H-covered Ru(0001) (θ = 1 ML, fcc sites), surface Ru atom (bonded to 2 H and 9 Ru, and to Si of the adsorbate; 0.1 Å above the adsorbate-free surface's top heavy atom; one of 2 alike) beside intact adsorbed SiF2, coverage 0.99 per nm²; r2SCAN+rVV10 (remark: a bond of the surface opens); length of the shortest ruthenium–hydrogen bond: 1.79 Å; longest Ru-H bond distance: 1.80 Å; shortest Ru–Ru bond length: 2.66 Å; longest Ru–Ru bond length: 2.76 Å; Ru–Si bond length to the adsorbate: 2.31 Å